Calculated properties

silicon at the Σ5 (210)[001] symmetric tilt grain boundary in fcc aluminum, most stable site, one solute atom per 0.89 nm²; r2SCAN; shortest Si-Al distance from the solute: 2.49 Å; Bader charge of the Si solute: -2.19 e; Voronoi volume of the Si solute: 16.2 Å³